We ran r2SCAN+SOC on a neutral Ag vacancy (V_Ag) in AgCu2SbTe4 (I-42m) (40 atoms per supercell, pure elements as reference) (remark: doubtful: it includes the strain energy of another functional's geometry) and found that its E_f is 0.36 eV.
We ran r2SCAN meta-GGA on a neutral La vacancy (V_La) in Al2LaPt3 (Cmcm) (24 atoms per supercell, pure elements as reference) and found that its E_f is 4.84 eV.
We ran rVV10 on a neutral Te vacancy (V_Te) (next to 2 Mo and 1 W) in Mo3Se6Te2W (Pm) (24 atoms per supercell, pure elements as reference) and found that its E_f is 2.11 eV.
When a neutral Ca vacancy (V_Ca) (site 1 of 3) in Ca5MgS6 (C2/m) (36 atoms per supercell, pure elements as reference) is calculated with DFT (PBEsol), the E_f is 7.28 eV.
When the neutral Ag self-interstitial (Ag_i) in Ag2SiSnTe4 (Fmm2) (32 atoms per supercell, pure elements as reference) is calculated with HSE06 hybrid DFT (remark: doubtful: it includes the strain energy of another functional's geometry), the E_f is 1.14 eV.
When a neutral Ga vacancy in Co2GaGe (Fm-3m) (32-atom cell, from the pure elements) is calculated with r2SCAN+rVV10 (remark: doubtful), the E_f is 1.05 eV.
We ran PET-OMAD-S (machine-learned potential) on a neutral Au vacancy (V_Au) in AuBaGaZn2 (I4mm) (25 atoms per supercell, pure elements as reference) and found that its E_f is 1.68 eV.
We ran DFT (PBEsol) on a neutral interstitial H atom (H_i) in FeGa3Mg2 (P63/mmc) (36 atoms per supercell, pure elements as reference) and found that its E_f is -0.11 eV.
We ran DFT (PBEsol) on a neutral Pt-on-Cu antisite (Pt_Cu) (site 1 of 2) in Cu2FePt (I-4m2) (32 atoms per supercell, pure elements as reference) and found that its E_f is -0.21 eV.
We ran HSE06 hybrid DFT on a neutral interstitial O atom (O_i) in nickel monoaluminide (I41/amd) (Ni-rich case, periodic cell with 36 atoms) (remark: doubtful: it includes the strain energy of another functional's geometry) and found that its E_f is -0.40 eV.
We ran SevenNet-l3i5 (machine-learned potential) on a neutral O vacancy (V_O) (3-fold site) in AlLiO6Si2 (C222) (40 atoms per supercell, pure elements as reference) and found that its E_f is 6.03 eV.
When a neutral Cd-on-Zn antisite (Cd_Zn) (next to 4 Se) in Cd4Se5TeZn2 (P3m1) (36 atoms per supercell, pure elements as reference) is calculated with DFT (PBEsol), the E_f is -0.03 eV.
We ran r2SCAN meta-GGA on a neutral Ir vacancy (V_Ir) in CuIrRhSi (F-43m) (32 atoms per supercell, pure elements as reference) and found that its E_f is 1.00 eV.
When a neutral Cd vacancy (V_Cd) (site 6 of 6) in Cd3HgS4 (P1) (32 atoms per supercell, pure elements as reference) is calculated with PET-OMat-S (machine-learned potential), the E_f is 3.74 eV.
When a neutral interstitial Ar atom (Ar_i) in PdSb4Si2Ti8 (C2) (30 atoms per supercell, pure elements as reference) is calculated with HSE06 hybrid DFT (remark: doubtful: it includes the strain energy of another functional's geometry), the E_f is 5.25 eV.
When a neutral Sn vacancy (V_Sn) (site 2 of 2) in Au4Hf2Sn4Zr (I-42m) (33 atoms per supercell, pure elements as reference) is calculated with PET-MAD-S 1.6 (machine-learned potential), the E_f is 2.42 eV.
When a neutral Te vacancy (V_Te) (site 1 of 4) in Cd8STe7 (Amm2) (32 atoms per supercell, pure elements as reference) is calculated with PET-OMAD-S (machine-learned potential), the E_f is 2.28 eV.
We ran r2SCAN+rVV10 on a neutral Zn vacancy (V_Zn) in AlFe2Zn (P4/mmm) (32 atoms per supercell, pure elements as reference) (remark: doubtful: it includes the strain energy of another functional's geometry) and found that its E_f is 1.56 eV.
We ran r2SCAN+rVV10 on a neutral interstitial H atom (H_i) in Cu9Ga2Zn (P4/mmm) (48 atoms per supercell, pure elements as reference) and found that its E_f is 0.54 eV.
When a neutral Be vacancy (V_Be) in BeCl3Rb (Cmc21) (30 atoms per supercell, pure elements as reference) is calculated with r2SCAN meta-GGA, the E_f is 5.70 eV.
We ran DFT (PBEsol) on a neutral In-on-Cu antisite in TiPdCuIn (F-43m) (32-atom cell, from the pure elements) and found that its E_f is 0.69 eV.
When the neutral Sn self-interstitial (Sn_i) in C2InSnY4 (P-6m2) (32 atoms per supercell, pure elements as reference) is calculated with HSE06 hybrid DFT (remark: doubtful: it includes the strain energy of another functional's geometry), the E_f is -0.72 eV.
When a neutral Se vacancy in Pb4S3Se (Fmm2) (32-atom cell, from the pure elements) is calculated with r2SCAN+rVV10 (remark: doubtful: it includes the strain energy of another functional's geometry), the E_f is 2.55 eV.
When a neutral B interstitial in Sc2CrPt9 (P4/mmm) (24-atom cell, from the pure elements) is calculated with r2SCAN meta-GGA, the E_f is -0.45 eV.